Compound & Space group & Case & Method & Remark & Result \\
\hline
high-temperature tetragonal NbPO$_5$ & - & - & DD-RSH-CAM & - & calculated band gap E$_g$ 6.77 eV \\
Ge1 S4 V1 & I4$_1$md, No. 109 & - & MACE-MPA-0 (machine-learned potential) & - & Debye temperature from elastic constants 334.1 K \\
Al1 Cl5 H2 & P1, No. 1 & - & r2SCAN+D3(BJ) & - & calculated band gap E$_g$ 6.05 eV \\
C6 Ge1 Si5 & R3, No. 146 & - & DFT-LDA & - & calculated band gap E$_g$ 2.19 eV \\
tetragonal CHN & I4mm & at 1.5 GPa & r2SCAN+D3(BJ) & - & lowest optical-branch frequency at the BZ center (negative for an imaginary mode) 256.0 1/cm \\
Bi1 Cu1 O4 & Cmmm, No. 65 & +1% biaxial strain in the (001) plane, other dimensions held & GGA-PBEsol & without LO-TO splitting & highest-frequency Γ mode without LO–TO splitting 563 1/cm \\
Ag1 Co1 Ni1 & I4mm, No. 107 & - & WC & - & magnetic moment per atom 0.77 μB/atom \\
4H-ZnS & P6$_3$mc, No. 186 & +4.5% shear strain between [1-100] and [11-20] & Stillinger-Weber (force field) & - & energy relative to the unstrained structure 3.017 meV per atom; shear stress 1.194 GPa \\